DFT results

According to r2SCAN+rVV10 with HSE06 band edges, K2O (110) (Fm-3m)/SrO2 (001) (I4/mmm) has a valence band offset (K2O relative to SrO2) of 1.27 eV and a conduction band offset (K2O relative to SrO2) of -0.224 eV.
At the r2SCAN+rVV10 with HSE06 band edges level, the FeCo (110) (Pm-3m)/LaLuO3 (100) (Pnma) interface (remark: this method failed a lab check: a barrier's change between two metals on one substrate) shows a ΦBn of 3.28 eV and a ΦBp of 3.28 eV.
According to r²SCAN, the (10-10) surface of Pa2HfSiN2 (P63/mmc) has a surface energy per unit area of 1.48 J/m^2.
According to r2SCAN+rVV10 with HSE06 band edges, B6As (01-12) (R-3m)/GaN (10-10) (P6_3mc) has a valence band offset (B6As relative to GaN) of 0.327 eV and a conduction band offset (B6As relative to GaN) of 0.518 eV.
According to r2SCAN+rVV10 with HSE06 band edges, Pm-3m KMgF3(100) on F-43m ZnS(100), fit 2 has a valence band offset (KMgF3 relative to ZnS) of -3.30 eV and a conduction band offset (KMgF3 relative to ZnS) of 3.09 eV.
According to r2SCAN+rVV10, HfO2 (001) (P4_2/nmc) covered by Cu (100) (Fm-3m) (remark: this method failed a lab check: work of separation) has a work of separation of 1.08 J/m^2.
According to r2SCAN+rVV10, Sc4CuBi2 (P-4m2, tetragonal) (remark: the magnetic order is undecided) has a magnetic moment of 0.16 Bohr magnetons per atom.
According to r²SCAN, the (312) face of Ru4Be3Si (P4/mmm, tetragonal) has a WF of 4.60 eV.
According to r2SCAN+rVV10, double-layer PbBi2Te4 has a normal traction–separation stiffness of 29.5 GPa/nm, a shear-mode force constant per unit area of 17.3 GPa/nm and a spacing between the closest atomic planes of the two layers of 2.94 Å.
At the r2SCAN+rVV10 level, R-3c InF3(01-12) on I-42d AgAlTe2(101) shows a work of separation of 0.989 J/m^2, a minimum interfacial distance of 1.74 Å and an interface dipole (ID) of -0.751 eV.
At the r2SCAN+rVV10 with HSE06 band edges level, CaS (100) (Fm-3m)/BaSnO3 (100) (Pm-3m) shows a valence band offset (CaS relative to BaSnO3) of 1.60 eV and a conduction band offset (CaS relative to BaSnO3) of 2.41 eV.
At the HSE06 with r2SCAN's spin-orbit shift level, a bilayer with ZrNBr on top of HfSeS shows a calculated band gap Eg of HfSeS of 1.41 eV and a calculated band gap Eg of ZrNBr of 2.58 eV.